Computed values

1. KPO₃NH₃ [P2₁/c], at 300 K: r²SCAN lattice thermal conductivity (c) 1.7 W/(m K)
2. Cu3GeO2(PO4)2 [P21/m], at 600 K: r²SCAN lattice thermal conductivity 1.6 W/(m K), isotopically pure lattice thermal conductivity 1.6 W/(m K), lattice thermal conductivity in 100 nm grains 1.5 W/(m K), lattice thermal diffusivity 0.51 mm²/s, heat capacity weighted anharmonic linewidth percent of frequency 4.5
3. UB₂O₆ [C2/c], at 300 K: r²SCAN+rVV10 lattice thermal conductivity 5.4 W/(m K), lattice thermal conductivity in 100 nm grains 4.7 W/(m K), lattice thermal diffusivity 2.6 mm²/s, heat capacity weighted anharmonic linewidth percent of frequency 2.2
4. TcO₃F [P2₁/c], at 300 K: r²SCAN+rVV10 lattice thermal conductivity (b) 2.0 W/(m K)
5. BaMo₂O₅(SeO₃)₂ [Cmc2₁], at 300 K: r²SCAN lattice thermal conductivity (a) 1.4 W/(m K), lattice thermal conductivity (b) 1.0 W/(m K), lattice thermal conductivity (c) 1.1 W/(m K)
6. Ga₂TiO₅ [C2/c], at 300 K: r²SCAN lattice thermal conductivity (a) 2.5 W/(m K), lattice thermal conductivity (b) 2.6 W/(m K), lattice thermal conductivity (c) 3.0 W/(m K)
7. HgPdP2O7 [C2/c], at 300 K: r²SCAN lattice thermal conductivity 1.8 W/(m K), isotopically pure lattice thermal conductivity 1.8 W/(m K), lattice thermal conductivity in 100 nm grains 1.6 W/(m K), lattice thermal diffusivity 0.92 mm²/s, heat capacity weighted anharmonic linewidth percent of frequency 2.5
8. Sm₂Co(SO₄)₂(TeO₃)₂ [P1̄], at 300 K: r²SCAN+U lattice thermal conductivity 2.3 W/(m K), isotopically pure lattice thermal conductivity 2.3 W/(m K), lattice thermal conductivity in 100 nm grains 1.8 W/(m K), lattice thermal diffusivity 1.1 mm²/s, heat capacity weighted anharmonic linewidth percent of frequency 2.3
9. SrB₂O₄ [Pbcn], at 300 K: r²SCAN lattice thermal conductivity (a) 3.4 W/(m K), lattice thermal conductivity (b) 11 W/(m K), lattice thermal conductivity (c) 2.7 W/(m K)
10. blossite (Cu₂V₂O₇), at 300 K: r²SCAN lattice thermal conductivity 1.7 W/(m K), isotopically pure lattice thermal conductivity 1.7 W/(m K), lattice thermal conductivity in 100 nm grains 1.5 W/(m K), lattice thermal diffusivity 0.70 mm²/s, heat capacity weighted anharmonic linewidth percent of frequency 3.8
11. NaLa₂(CO₃)₃F [P6̄m2], at 300 K: r²SCAN lattice thermal conductivity (c) 2.9 W/(m K)
12. Na₃Y(CO₃)₃ [Ama2], at 300 K: r²SCAN lattice thermal conductivity 1.3 W/(m K), isotopically pure lattice thermal conductivity 1.4 W/(m K), lattice thermal conductivity in 100 nm grains 1.2 W/(m K), lattice thermal diffusivity 0.58 mm²/s, heat capacity weighted anharmonic linewidth percent of frequency 4.0
13. LiAlB14 [Imma], at 600 K: r²SCAN lattice thermal conductivity (a) 4.2 W/(m K), lattice thermal conductivity (b) 2.3 W/(m K), lattice thermal conductivity (c) 3.6 W/(m K)
14. AgCuNiF₆ [P3̄1c], at 300 K: r²SCAN+U lattice thermal conductivity 2.7 W/(m K), isotopically pure lattice thermal conductivity 2.7 W/(m K), lattice thermal conductivity in 100 nm grains 2.3 W/(m K), lattice thermal diffusivity 0.96 mm²/s, isochoric heat capacity 2.81 MJ/(m³ K), heat capacity weighted anharmonic linewidth percent of frequency 3.0
15. RhSi2O(PO4)3 [P321], at 600 K: r²SCAN lattice thermal conductivity (a) 1.9 W/(m K), lattice thermal conductivity (b) 1.9 W/(m K)
16. CaH₂P₂O₇ [C2/c], at 300 K: r²SCAN lattice thermal conductivity (a) 4.5 W/(m K), lattice thermal conductivity (b) 3.4 W/(m K), lattice thermal conductivity (c) 3.5 W/(m K)
17. Sr2ZnRhO6 [P21/c], at 300 K: r²SCAN lattice thermal conductivity (a) 2.5 W/(m K), lattice thermal conductivity (b) 2.3 W/(m K), lattice thermal conductivity (c) 2.4 W/(m K)